DFT results

r2SCAN gives BaLaGaO4 [P2_12_12_1] a r2SCAN electronic dielectric constant of 4.04.
r2SCAN predicts that Rb2Au3In [Pmma] has a modulus of rigidity of 18 GPa and a Young's modulus of 47 GPa.
r2SCAN predicts that ScNiH4 [Cmc2_1] has a clean-limit London penetration depth (r2SCAN, with any spin-orbit correction) of 60 nm, an intrinsic coherence length ξ0 (r²SCAN, SOC-corrected where applicable) of 2778 nm, a r2SCAN λ⟨ω²⟩ with spin-orbit correction where applied of 2169 meV² and a logarithmic average phonon frequency ω_log of 43.0 meV.
r2SCAN predicts that LaAg3S3 [R-3] has a density of 5.78 g/cm³, an energy relative to competing phases of 37 meV/atom and an E_coh of 4.02 eV/atom.
r2SCAN gives Ta4NiGa [I422] a compression modulus of 215 GPa.
r2SCAN, from the Fermi surface predicts that CaAu2In [P63/mmc] has a mean plasma energy ħω_p of 5.63 eV.
r2SCAN+U predicts that Fe5SiO8 [P2_1/c] has a maximum phonon frequency ω_max at the Gamma point (no NAC) of 879 cm⁻¹, a strength of the most intense infrared absorption line normalised to the summed strength of all lines of 8 %, an integrated molar absorption coefficient of the strongest IR line of 909 km/mol per formula unit and a total IR intensity per unit volume of 72.39 km/mol per Å³.
HSE06 predicts that pseudowollastonite-type BaGeO3 [C2/c] has a theoretical Eg of 5.43 eV.
r2SCAN predicts that BaAg(SO4)2 [C2/m] has a theoretical Eg of 0.87 eV.
r2SCAN gives Y3MgAl [Cmcm] a formation energy of -0.24 eV/atom.
r2SCAN+rVV10 predicts that Rb2GeP2 [Ibam] has a formation energy of -0.49 eV/atom.
r2SCAN+rVV10 gives CdZnSn2Sb4 [I-4] (remark: without scattering by electrons) a BTE-calculated LTC along the a axis at 300 K using r2SCAN of 7.42 W m⁻¹ K⁻¹, a κL along b at 300 K (r2SCAN, phonon BTE) of 7.42 W m⁻¹ K⁻¹, a c-axis κ_lat at 300 K from first-principles Boltzmann transport (r²SCAN) of 6.98 W m⁻¹ K⁻¹, an isotopically pure average lattice thermal conductivity at 300 K (r2SCAN, BTE) of 7.36 W m⁻¹ K⁻¹ and a lattice contribution to the thermal conductivity at 300 K, maximized over direction (Boltzmann equation, r2SCAN functional) of 7.42 W m⁻¹ K⁻¹.
r2SCAN gives a (110) slab of TaNbCu2Al2 [Amm2] an E_surf of 2.50 J m⁻².
TASK predicts that CdZn2Te3 [Cc] has a theoretical TASK band gap indirectness (E_dir − Eg) of 0.00 eV.
the Boltzmann equation for a metal (on r2SCAN's electron-phonon coupling, with PBEsol's spin-orbit correction) gives Y3Te2S2 [C2/m] an electron λ_mfp (300 K, r2SCAN, any SOC correction applied) of 8.7 nm, a phonon-limited electrical resistivity at 300 K (r2SCAN, including any spin-orbit correction) of 43.93 μΩ cm, a r2SCAN resistivity of a square wire of width 8 nm at 300 K, including any spin-orbit correction of 51.4 μΩ cm, an electron transport relaxation time τtr at 300 K (Drude model, r2SCAN, incl. any SOC correction) of 13.6 fs, a maximum-to-minimum directional resistivity ratio of 2.26 and a phonon-limited resistivity along the most conductive direction at 300 K of 29.88 μΩ cm.
r2SCAN predicts that Li2Sr3Nb4O13 [I4/mmm] has a plasma frequency for light polarized along a of 3.61 eV, an ωp (E ∥ b) of 3.61 eV and an intraband plasma frequency for c-axis polarisation of 0.09 eV.